At the r2SCAN level, an O atom (bonded to 2 In and 1 Ga; 3.02 Å from the defect) at an O vacancy (charge +2; the missing O was bonded to 3 In; nearest metals In at 2.3 Å, In at 2.6 Å, Ga at 2.9 Å, In at 3.3 Å and Ga at 3.4 Å) in amorphous In-Ga oxide (In:Ga = 2:1) (remark: such values missed their lab check; a learned potential made the glass) shows a ¹⁷O quadrupole coupling constant (C_Q) of 4.39 MHz and a η (EFG) of 0.52.

At the LAK on r²SCAN geometries level, an O atom (bonded to 1 In, 1 Ga and 1 Zn; 2.79 Å from the defect) at an O vacancy holding two H (charge 0; as two H on metals; the missing O was bonded to 1 In and 2 Ga; nearest metals Ga at 2.0 Å, In at 2.1 Å, Ga at 2.5 Å, In at 3.0 Å and Ga at 3.4 Å) in In-Ga-Zn oxide (amorphous, 2:3:1 metal atomic ratio) (remark: such values missed their lab check; a learned potential made the glass) shows a ¹⁷O quadrupole coupling constant (C_Q) of 4.63 MHz.

According to HSE06 on r²SCAN geometries, an O atom (bonded to 3 In and 1 Ga; 3.05 Å from the defect) at interstitial H (charge +1; as a hydroxyl; nearest metals In at 2.5 Å, In at 2.7 Å, In at 2.9 Å, In at 3.0 Å and In at 3.1 Å) in a-InGaO (In:Ga = 3:1) (remark: such values missed their lab check; a learned potential made the glass) has a ¹⁷O quadrupole coupling constant (C_Q) of 3.02 MHz.

At the HSE06 on r²SCAN geometries level, an O atom (bonded to 3 In and 1 Ga at 2.09 to 2.24 Å) in In-Ga-Zn oxide (amorphous, 3:2:1 metal atomic ratio) (quenched structure 4, no defects) (remark: such values missed their lab check; a learned potential made the glass) shows a ¹⁷O quadrupole coupling constant (C_Q) of 2.63 MHz.

At the HSE06 on r²SCAN geometries level, an O atom (bonded to 4 In at 2.07 to 2.24 Å) in amorphous In-Zn oxide (In:Zn = 5:1) (defect-free, quenched sample 7) (remark: such values missed their lab check; a learned potential made the glass; the sign means little, as η is near 1) shows a ¹⁷O quadrupole coupling constant (C_Q) of -2.31 MHz.

At the LAK on r²SCAN geometries level, an O atom (bonded to 2 Ga and 1 Zn; 2.55 Å from the defect) at interstitial H (charge +1; as a hydroxyl; nearest metals Ga at 2.5 Å, Ga at 2.5 Å, Ga at 2.8 Å, Zn at 3.1 Å and Zn at 3.3 Å) in a-GaZnO (Ga:Zn = 5:1) (remark: such values missed their lab check; a learned potential made the glass) shows a ¹⁷O quadrupole coupling constant (C_Q) of 5.28 MHz.

At the r2SCAN level, an O atom (bonded to 3 Ga; 3.34 Å from the defect) at interstitial H (charge -1; as a hydroxyl; nearest metals Ga at 2.5 Å, Ga at 2.5 Å, Ga at 2.8 Å, Ga at 2.9 Å and Ga at 3.1 Å) in non-crystalline Ga2O3 (remark: such values missed their lab check; a learned potential made the glass; metals trap two of the electrons) shows a ¹⁷O quadrupole coupling constant (C_Q) of 5.55 MHz and a η (EFG) of 0.22.

At the HSE06 on r²SCAN geometries level, an O atom (bonded to 1 In and 2 Ga; to 2 In and 2 Ga without the defect; 3.15 Å from the defect) at interstitial H (charge +1; as a hydroxyl; nearest metals Ga at 2.4 Å, Ga at 2.5 Å, In at 3.0 Å, Ga at 3.2 Å and Ga at 3.3 Å) in a-InGaO (In:Ga = 1:2) (remark: such values missed their lab check; a learned potential made the glass; includes a lasting rearrangement of the glass) shows a ¹⁷O quadrupole coupling constant (C_Q) of 4.56 MHz.